Calculated properties

[a mean-field microkinetic model on rev-vdW-DF2 (worse than guessing on published processes)] thermal ALD of NiSi on Ni/Si-terminated NiSi(010) (axes b < a < c) from Ni(Me-amd)2, then SiCl4, then H2, doses: 10 Pa for 2 s then 100 Pa for 10 s then 100 Pa for 10 s, with 5 s purges, Me-amd: N,N'-dimethylacetamidinate (remark: this model missed its lab check; growth from the precursor alone may be false; the precursor already loosens a ligand as it lands; the model has no sink for the precursor's carbon, so any that stays limits growth; saturation is unsure, as dense layers rebuild the surface; by-products leave only because the model's crowding weakens their binding; unlimited, CVD-like growth from an endless supply of gas, off the film's composition, with solid C favoured): net Ni growth per cycle (200 °C) = 3.0 atoms/nm², net Si growth per cycle (200 °C) = 0.022 atoms/nm², net Ni growth per cycle (300 °C) = 290 atoms/nm², net Si growth per cycle (300 °C) = 0.011 atoms/nm², net Ni growth per cycle (400 °C) = 7900 atoms/nm², net Si growth per cycle (400 °C) = 0.51 atoms/nm²